## gas-phase ion-pair formation e⁻ + TiCl3(dmae) → TiCl2(dmae)⁺ + Cl⁻ + e⁻, dmae: 2-dimethylaminoethoxo
B2GP-PLYP-D3(BJ)//ωB97X-D3(BJ) results
remark: not checked against measurements
thermochemical threshold Eth(0 K): 6.64 eV

## the gas-phase dissociative ionization e⁻ + GeH3(NHtBu) → GeH3⁺ + NHtBu + 2 e⁻
CCSD(T)//ωB97X-D3(BJ) results
remark: not checked against measurements
thermochemical threshold Eth(0 K): 11.33 eV

## the gas-phase dissociative ionization e⁻ + SbCl2(OtBu) → SbCl2⁺ + OtBu + 2 e⁻
B2GP-PLYP-D3(BJ)//ωB97X-D3(BJ) results
remark: not checked against measurements
thermochemical threshold Eth(0 K): 11.49 eV

## the gas-phase dissociative ionization e⁻ + WCl5(thf) → WCl4(thf) + Cl⁺ + 2 e⁻, thf: tetrahydrofuran
B2GP-PLYP-D3(BJ)//ωB97X-D3(BJ) results
remark: not checked against measurements
thermochemical threshold Eth(0 K): 15.81 eV

## gas-phase dissociative ionization e⁻ + MgCp(OSiMe3) → Mg(OSiMe3)⁺ (rearranged) + Cp + 2 e⁻
r2SCAN-D4//ωB97X-D3(BJ) results
remark: not checked against measurements
thermochemical threshold Eth(0 K): 10.44 eV

## gas-phase ion-pair formation e⁻ + La(NMe2)3 → La(NMe2)2⁺ + NMe2⁻ + e⁻
PBE0-D3(BJ)//ωB97X-D3(BJ) results
remark: not checked against measurements
thermochemical threshold Eth(0 K): 7.47 eV

## the gas-phase ion-pair formation e⁻ + NiF(iPr-amd) → NiF⁻ + iPr-amd⁺ (rearranged) + e⁻, iPr-amd: N,N'-diisopropylacetamidinato
B2GP-PLYP-D3(BJ)//ωB97X-D3(BJ) results
remark: not checked against measurements; a ground state's spin is unsure
thermochemical threshold Eth(0 K): 8.10 eV

## the gas-phase dissociative electron attachment e⁻ + Te(tBu)Cl → TeCl⁻ + tBu
PBE0-D3(BJ)//ωB97X-D3(BJ) results
remark: not checked against measurements
thermochemical threshold Eth(0 K): -0.27 eV

## dissociative electron ionisation of an isolated Ni(CO)3(NH3) molecule into Ni(CO)2(NH3)⁺, neutral CO and 2 outgoing electrons
CCSD(T)//ωB97X-D3(BJ) results
remark: not checked against measurements; some of this molecule's thresholds have a large triples correction
thermochemical threshold Eth(0 K): 8.18 eV

## the gas-phase dissociative electron attachment e⁻ + Co(C2Me2)(CO)2(NO) → Co(CO)2(NO)⁻ + MeC≡CMe, C2Me2: 2-butyne
r2SCAN-D4//ωB97X-D3(BJ) results
remark: not checked against measurements
thermochemical threshold Eth(0 K): -0.78 eV

## gas-phase dissociative ionization e⁻ + YH(NEtMe)2 → Y(NEtMe)2 + H⁺ + 2 e⁻
r2SCAN-D4//ωB97X-D3(BJ) results
remark: not checked against measurements
thermochemical threshold Eth(0 K): 16.57 eV

## gas-phase dissociative ionization e⁻ + Co(CO)2(NO)(SMe2) → Co(CO)(NO)(SMe2) + CO⁺ + 2 e⁻
PBE0-D3(BJ)//ωB97X-D3(BJ) results
remark: not checked against measurements
thermochemical threshold Eth(0 K): 15.33 eV

## electron-impact fragmentation of Cr(CO)5(NH3) gas into the anion Cr(CO)5⁻ and the cation NH3⁺
B2GP-PLYP-D3(BJ)//ωB97X-D3(BJ) results
remark: not checked against measurements; spin-contaminated
thermochemical threshold Eth(0 K): 9.67 eV

## gas-phase dissociative ionization e⁻ + In(OH)(Me-amd)2 → In(OH)(Me-amd)⁺ + Me-amd + 2 e⁻, Me-amd: N,N'-dimethylacetamidinato
r2SCAN-D4//ωB97X-D3(BJ) results
remark: not checked against measurements
thermochemical threshold Eth(0 K): 9.26 eV

## dissociative electron attachment to gas-phase CoCl2(THF) yielding CoCl2⁻ and tetrahydrofuran, thf: tetrahydrofuran
PBE0-D3(BJ)//ωB97X-D3(BJ) results
remark: not checked against measurements
thermochemical threshold Eth(0 K): -1.44 eV

## gas-phase dissociative electron attachment e⁻ + VCl3(NHtBu) → VCl2(NHtBu)⁻ (rearranged) + Cl
ωB97M-V//ωB97X-D3(BJ) results
remark: not checked against measurements
thermochemical threshold Eth(0 K): 1.18 eV

## gas-phase dissociative ionization e⁻ + VHEt3 → VEt3⁺ (rearranged) + H + 2 e⁻
B2GP-PLYP-D3(BJ)//ωB97X-D3(BJ) results
remark: not checked against measurements; spin-contaminated
thermochemical threshold Eth(0 K): 8.37 eV

## gas-phase dissociative electron attachment e⁻ + BMe2(CH2SiMe3) → BMe2⁻ + CH2SiMe3
r2SCAN-D4//ωB97X-D3(BJ) results
remark: not checked against measurements
thermochemical threshold Eth(0 K): 4.31 eV

## gas-phase dissociative ionization e⁻ + Co(CO)2(NO)(PMe3) → Co(CO)(NO)(PMe3) + CO⁺ + 2 e⁻
B2GP-PLYP-D3(BJ)//ωB97X-D3(BJ) results
remark: not checked against measurements
thermochemical threshold Eth(0 K): 15.72 eV

## gas-phase dissociative ionization e⁻ + Hf(OMe)4(thf) → Hf(OMe)3(thf)⁺ + OCH3 + 2 e⁻, thf: tetrahydrofuran
PBE0-D3(BJ)//ωB97X-D3(BJ) results
remark: not checked against measurements
thermochemical threshold Eth(0 K): 8.74 eV

## the gas-phase ion-pair formation e⁻ + Mg(NMe2)(OH) → Mg(OH)⁻ + NMe2⁺ (rearranged) + e⁻
ωB97M-V//ωB97X-D3(BJ) results
remark: not checked against measurements
thermochemical threshold Eth(0 K): 7.46 eV

## the gas-phase dissociative ionization e⁻ + Si(NMe2)3(OEt) → Si(NMe2)2(OEt) + NMe2⁺ (rearranged) + 2 e⁻
PBE0-D3(BJ)//ωB97X-D3(BJ) results
remark: not checked against measurements
thermochemical threshold Eth(0 K): 9.94 eV

## the gas-phase dissociative ionization e⁻ + PdCp(OH) → Pd(OH) + Cp⁺ + 2 e⁻
CCSD(T)//ωB97X-D3(BJ) results
remark: not checked against measurements; a ground state's spin is unsure
thermochemical threshold Eth(0 K): 10.82 eV

## gas-phase dissociative ionization e⁻ + BMe2(NHtBu) → BMe2 + NHtBu⁺ (rearranged) + 2 e⁻
CCSD(T)//ωB97X-D3(BJ) results
remark: not checked against measurements
thermochemical threshold Eth(0 K): 10.58 eV

## gas-phase dissociative ionization e⁻ + CoCp(CO)(py) → Co(CO)(py)⁺ + Cp + 2 e⁻, py: pyridine
PBE0-D3(BJ)//ωB97X-D3(BJ) results
remark: not checked against measurements; the double hybrid and the other functionals disagree; a ground state's spin is unsure
thermochemical threshold Eth(0 K): 8.28 eV

## gas-phase dissociative electron attachment e⁻ + Hf(iPr)(NMe2)3 → Hf(NMe2)3⁻ + iPr
ωB97M-V//ωB97X-D3(BJ) results
remark: not checked against measurements
thermochemical threshold Eth(0 K): 3.00 eV

## the gas-phase dissociative ionization e⁻ + Cr(CO)5(PH3) → Cr(CO)4(PH3)⁺ + CO + 2 e⁻
r2SCAN-D4//ωB97X-D3(BJ) results
remark: not checked against measurements; the double hybrid and the other functionals disagree; a ground state's spin is unsure
thermochemical threshold Eth(0 K): 9.69 eV

## gas-phase dissociative ionization e⁻ + RhCp(NCMe) → Rh(NCMe) + Cp⁺ + 2 e⁻, NCMe: acetonitrile
PBE0-D3(BJ)//ωB97X-D3(BJ) results
remark: not checked against measurements
thermochemical threshold Eth(0 K): 11.71 eV

## gas-phase dissociative ionization e⁻ + TeH(hmds) → Te(hmds) + H⁺ + 2 e⁻, hmds: bis(trimethylsilyl)amido
ωB97M-V//ωB97X-D3(BJ) results
remark: not checked against measurements
thermochemical threshold Eth(0 K): 16.01 eV

## gas-phase ion-pair formation e⁻ + FeCpMe(CO)2 → FeMe(CO)2⁺ + Cp⁻ + e⁻
r2SCAN-D4//ωB97X-D3(BJ) results
remark: not checked against measurements; a ground state's spin is unsure
thermochemical threshold Eth(0 K): 9.90 eV

## the gas-phase dissociative electron attachment e⁻ + ScPhCl2 → ScCl2⁻ + Ph
r2SCAN-D4//ωB97X-D3(BJ) results
remark: not checked against measurements
thermochemical threshold Eth(0 K): 1.94 eV

## electron-impact fragmentation of Fe(CO)3(PH3) gas into the anion Fe(CO)3⁻ and the cation PH3⁺
CCSD(T)//ωB97X-D3(BJ) results
remark: not checked against measurements; some of this molecule's thresholds have a large triples correction; a ground state's spin is unsure; spin-contaminated
thermochemical threshold Eth(0 K): 9.45 eV